DFT results

r2SCAN run on tetragonal TaW2B2 (space group P4/mbm, no. 127), (111) face finished: surface energy per unit area = 2.94 J/m^2
PBEsol run on AuReN2 (space group P63/mmc), (0001) surface finished: surface energy per unit area = 1.63 J/m^2
r2SCAN run on half-Heusler TiCoSn, (210) face finished: surface energy per unit area = 1.57 J/m^2
r2SCAN+D4 run on hexagonal zirconium(II) chloride (space group P63/mmc, no. 194), (0001) face finished: surface energy per unit area = 0.09 J/m^2
r2SCAN run on monoclinic AgAuSe (space group C2/m, no. 12), (11-1) face (remark: perhaps lowered by a distortion) finished: surface energy per unit area = 0.25 J/m^2
r2SCAN run on orthorhombic aluminium orthophosphate (space group Cmcm, no. 63), (112) face finished: surface energy per unit area = 0.67 J/m^2
r2SCAN run on CaGa2O4 (space group Fd-3m), (100) surface, another cut finished: surface energy per unit area = 0.76 J/m^2
r2SCAN run on GdPd6Sn (space group Fm-3m), (111) surface finished: surface energy per unit area = 1.29 J/m^2
r2SCAN run on Ho3Pt2 (space group C2/m), (20-3) surface finished: surface energy per unit area = 1.04 J/m^2
r2SCAN run on monoclinic LiCuZnSiS4 (space group Pc, no. 7), (010) face finished: surface energy per unit area = 0.36 J/m^2
r2SCAN run on Sr2HfGeO6 (space group I4/m), (001) surface finished: surface energy per unit area = 1.29 J/m^2
r2SCAN run on tetragonal LaAlN2 (space group I-42d, no. 122), (102) face finished: surface energy per unit area = 1.29 J/m^2
r2SCAN+rVV10 run on tetragonal Cs3MgI5 (space group I4/mcm, no. 140), (213) face (remark: perhaps lowered by a distortion) finished: surface energy per unit area = 0.24 J/m^2
r2SCAN run on orthorhombic VNiPt (space group Cmcm, no. 63), (010) face finished: surface energy per unit area = 2.33 J/m^2
r2SCAN run on tetragonal Zn3CoSe4 (space group I-42m, no. 121), (102) face finished: surface energy per unit area = 0.49 J/m^2
r2SCAN run on monoclinic In8Ge7O24(CO4) (space group Pm, no. 6), (11-1) face finished: surface energy per unit area = 1.15 J/m^2
r2SCAN+rVV10 run on orthorhombic ordered IrTe1.5Se1.5 (space group Pmn21, no. 31), (110) face finished: surface energy per unit area = 0.83 J/m^2
r2SCAN run on tetragonal Ti2Ru4AlSi (space group P4/mmm, no. 123), (113) face finished: surface energy per unit area = 2.79 J/m^2
r2SCAN run on trigonal NaTa3N4 (space group P-3m1, no. 164), (01-12) face finished: surface energy per unit area = 1.30 J/m^2
r2SCAN run on hexagonal HfWC2 (space group P63/mmc, no. 194), (11-28) face finished: surface energy per unit area = 3.02 J/m^2
r2SCAN+rVV10 run on rhombohedral CaAlC (space group R-3m, no. 166), (01-18) face finished: surface energy per unit area = 1.09 J/m^2
r2SCAN run on TiWCo6 (space group Fm-3m), (331) surface finished: surface energy per unit area = 2.86 J/m^2
r2SCAN run on TaS (space group P-6m2), (21-31) surface finished: surface energy per unit area = 0.72 J/m^2
r2SCAN+rVV10 run on monoclinic Pb2AcIBrF5 (space group C2, no. 5), (021) face finished: surface energy per unit area = 0.51 J/m^2
r2SCAN+rVV10 run on orthorhombic Ga3BO6 (space group Pnma, no. 62), (120) face finished: surface energy per unit area = 1.74 J/m^2
r2SCAN+rVV10 run on orthorhombic MoTeSe (space group Pnnm, no. 58), (010) face finished: surface energy per unit area = 0.19 J/m^2
r2SCAN+rVV10 run on triclinic Sr4Mg2WTeO12 (space group P-1, no. 2), (120) face finished: surface energy per unit area = 1.50 J/m^2
r2SCAN run on trigonal Al4GeSe3 (space group P-3m1, no. 164), (0001) face finished: surface energy per unit area = 0.03 J/m^2
r2SCAN run on hexagonal YHfTaB6 (space group P-6m2, no. 187), (22-41) face finished: surface energy per unit area = 2.78 J/m^2
r2SCAN run on trigonal Al3Si2AsS2 (space group P3m1, no. 156), (0001) face finished: surface energy per unit area = 0.04 J/m^2
r2SCAN+rVV10 run on orthorhombic HgSn7S8 (space group Pmc21, no. 26), (001) face finished: surface energy per unit area = 0.26 J/m^2
r2SCAN+U run on monoclinic dicesium chromate (space group C2/m, no. 12), (100) face, no spin finished: surface energy per unit area = 0.13 J/m^2